At the HISS + transition-state theory with r2SCAN prefactors level, oxygen vacancy in amorphous indium–gallium–zinc oxide (In:Ga:Zn atomic ratio 2:3:1) (averaged across sites) (remark: a learned potential made the glass; not checked against measurements) shows a lg(k/s⁻¹) of lowest-barrier vacancy hopping at 100 °C in charge state +2 of 3.5.

According to HSE06 (relaxed in HSE06) + transition-state theory with r2SCAN prefactors, interstitial Cl in amorphous Ga-Zn oxide (Ga:Zn = 1:2) (mean over sites) (remark: a learned potential made the glass; not checked against measurements; a lower hop is often missed; one hop doesn't show how mobile it is) has a log10 of the lowest-barrier Cl jump rate, s⁻¹, charge state -1, T = 100 °C of 0.9, a log10 of the lowest-barrier Cl jump rate, s⁻¹, charge state -1, T = 250 °C of 4.2 and a log10 of the lowest-barrier Cl jump rate, s⁻¹, charge state -1, T = 400 °C of 6.1.